First-principles data

Crystal; Space group; Theory; Volume [Å³/atom]
AuNiMn₂Sb₂; R3m, no. 160; DFT (PBEsol); 19
WZrO₅; I4mm, no. 107; DFT (PBE); 20